We ran DFT-r2SCAN on the CaGa₃Mg (100) surface in I4̄m2 (6.3 Å thick film) and found that its mean distance to the nearest neighbour is 2.695 Å and its shortest distance between two atoms is 2.491 Å.
We ran PBEsol+DMFT on the (111) surface of Mn3Pt in Pm-3m (8.3 Å film) and found that its largest lasting moment of a d shell in the paramagnet is 2.533 μB and its largest instantaneous moment of a d shell is 3.063 μB.
When a Ta substitutional on Nb in HfNbTe₄ in P3̄m1 (substitution level 1/4) is calculated with rev-vdW-DF2, the density of states within about 0.4 eV of the Fermi level is 0.457 states/eV per atom.
When the (110) face of zinc telluride (ZnTe) (12.8 Å thick film) is calculated with DFT-PBEsol, the theoretical band gap is 1.66 eV. When bulk ZnTe (zincblende, F-43m) is measured, the band gap is 2.28 eV (300 K).
We ran DFT-HSE06 on PbS₃Sn in Pnma and found that its theoretical smallest direct gap is 1.513 eV. Experiment gives it a band gap of 1.05 eV (orthorhombic).
When BaSe₄TiZn in P4/nbm is calculated with DFT-PBEsol, the elastic Debye temperature is 202.7 K.
We ran DFT-PBEsol on the Au₂BiPd₂ (100) surface in P4/mbm (14.5 Å thick film) and found that its surface energy is 1.20 J/m2.
We ran DFT-r2SCAN on Cu₈Ga₄HfMn₂Ti in I4/mmm and found that its density of states within about 0.4 eV of the Fermi level is 0.313 states/eV per atom, its spin polarisation near the Fermi level is 11.18 %, its largest spin moment on one atom is 3.943 μB and its energy of mixing from TiMnCu4Ga2 and HfMnCu4Ga2 in the P4/mmm structure is 1.152 meV/atom.
When Cd6S5Se in C222 is calculated with AM05, the energy of formation is -0.60 eV/atom.
When a neutral vacancy on the Ru sublattice in GaRuY in P6̄m2 (36-site supercell, all Δμ = 0 relative to the elemental phases) is calculated with DFT-HSE06 (remark: doubtful: it includes the strain energy of another functional's geometry), the defect formation energy is 1.09 eV.
We ran r²SCAN+D3(BJ)-ATM on a nanosheet of MoReS₃Te in Pmn2₁ (number of layers: 1) and found that its theoretical band gap is 0.00 eV.
We ran DFT-r2SCAN on CaRhSn₂ in P2₁/m and found that its density of states within about 0.4 eV of the Fermi level is 0.374 states/eV per atom.
We ran DFT-PBEsol on the BaCa₆ (101̄0) surface in R3̄ (9.5 Å thick film) and found that its surface energy is 0.51 J/m2.
We ran DFT-r2SCAN on a Hg substitutional on Al in Al₂BaGe₂La in P3̄m1 (substitution level 1/8) (remark: doubtful) and found that its substitution energy is 0.09 eV.
When the Mg₅Rh₆Si (010) surface in Cmmm (19.3 Å thick film) is calculated with DFT-PBEsol (remark: doubtful), the density of states within about 0.2 eV of the Fermi level is 0.533 states/eV per atom.
We ran DFT-r2SCAN on a neutral vacancy on the Sn sublattice (next to 1 Ge and 3 Sn) in ordered Sn₀.₅Ge₀.₂₅Si₀.₂₅ in P6₃mc (32-site supercell, all Δμ = 0 relative to the elemental phases) and found that its defect formation energy is 0.87 eV.